{"compound": "diamond cubic Si", "space_group": "No. 227", "system": "Y_Si center", "method": "G0W0@r2SCAN + r2SCAN relaxation energies", "remark": "not converged with the cell's size; a charge may not be stable; less sure for a partly filled d or f shell; not checked against measurements", "charge-state transition level (1+/0) referenced to the VBM [eV]": 0.52, "charge-state transition level (0/1-) referenced to the VBM [eV]": 0.70}
{"compound": "bare W(110) slab", "system": "HfCl4 adsorbed on a full inhibitor layer of ethanethiol (bound by EtSH → C2H5S* + ½ H2; 6.1 per nm²), less one molecule per cell,, surface cell area 1.48 nm²", "method": "r2SCAN+rVV10", "remark": "it binds more strongly between the inhibitors", "shortest Hf–H distance between the molecule and an inhibitor (Hf in the molecule, H in the inhibitor) [Å]": 3.16, "Δz of the precursor's Hf from the undisturbed layer's top heavy atom, positive above it [Å]": 1.4, "Bader charge of the adsorbate [e]": -0.08}
{"compound": "gaseous PH2(OSiMe3)", "system": "name: (trimethylsiloxy)phosphine", "method": "ωB97M-V//ωB97X-D3(BJ)", "change in cation energy upon geometry optimization from the neutral structure [eV]": -1.09}
{"compound": "gas-phase reaction Pt(MeCp)HMe2 → Pt(MeCp)Me + CH4", "method": "ωB97M-V//PBE0-D3(BJ)", "remark": "not checked against measurements; the saddle lies below the separated products", "single-step enthalpy barrier at 298 K [kJ mol⁻¹]": 67.1, "one-step activation free energy at 298 K and 1 bar [kJ mol⁻¹]": 66, "one-step activation free energy at 500 K and 1 bar [kJ mol⁻¹]": 66, "one-step activation free energy at 700 K and 1 bar [kJ mol⁻¹]": 67}
{"compound": "a-InGaZnO₄ (cooling rate 270 K/ps)", "system": "O atom (bonded to 2 In and 2 Zn; 3.20 Å from the defect) at interstitial H (charge +1; as a hydroxyl; nearest metals Ga at 2.4 Å, In at 2.6 Å, In at 2.8 Å, Zn at 2.9 Å and Ga at 3.1 Å)", "method": "r²SCAN", "remark": "not checked against measurements; a learned potential made the glass; without the cell's charged background, about 0.2 eV higher per unit of positive charge; with the core hole its sign may differ", "initial-state ΔBE(O 1s) vs. the O mean in the defect-free film [eV]": -0.10, "initial-state O 1s core-level binding energy shift relative to the same atom in the defect-free structure [eV]": 0.08}
{"compound": "In-Ga-Zn oxide (amorphous, 3:1:2 metal atomic ratio)", "system": "Zn atom (bonded to 4 O; 2.37 Å from the defect) at an O vacancy holding two H (charge +2; as one H on metal and a hydroxyl; the missing O was bonded to 1 In, 1 Ga and 2 Zn; nearest metals Zn at 1.7 Å, Ga at 2.0 Å, Zn at 2.1 Å, In at 3.0 Å and Ga at 3.4 Å)", "method": "r²SCAN", "remark": "not checked against measurements; a learned potential made the glass; includes a lasting rearrangement of the glass; without the cell's charged background, about 0.2 eV higher per unit of positive charge; with the core hole its sign may differ", "initial-state ΔBE(Zn 1s) vs. the Zn mean in the defect-free film [eV]": -0.15, "initial-state Zn 1s core-level binding energy shift relative to the same atom in the defect-free structure [eV]": -0.41}
{"compound": "HfZrO₄", "space_group": "No. 4", "system": "Cᵢ center, alloy with ordered site occupancies", "method": "DD-RSH-CAM", "shortest C–O bond length, q = +4 [Å]": 1.25, "shortest C–O bond length, q = +2 [Å]": 1.28, "shortest C–O bond length, q = +1 [Å]": 1.34, "shortest C–O bond length, q = 0 [Å]": 1.28, "shortest C–O bond length, q = -1 [Å]": 1.38, "shortest C–O bond length, q = -2 [Å]": 1.44}
{"compound": "gaseous Ni(CO)3(NMe3)", "method": "PBE0-D3(BJ)", "Ni-C internuclear separation (center-ligand) [Å]": 1.776, "Ni-N internuclear separation (center-ligand) [Å]": 2.131, "intrinsic atomic orbital charge on the central Ni [e]": 0.64, "atoms-in-molecules (AIM) charge of the central Ni atom [e]": 0.51}